First-principles data

Task: estimate the r2SCAN+rVV10 result for a single V adatom on Ir(100).
Answer: d_TS(ad–Ir), shortest, lowest-barrier hop 2.24 Å, perpendicular height at the transition state for the most favourable hop, referenced to the clean surface's highest atom 1.74 Å, atoms-in-molecules (AIM) charge at the saddle point of the minimum-barrier hop 1.06 e and abs(μ_spin) on the adatom (Hirshfeld, easiest-hop saddle) 1.66 μ_B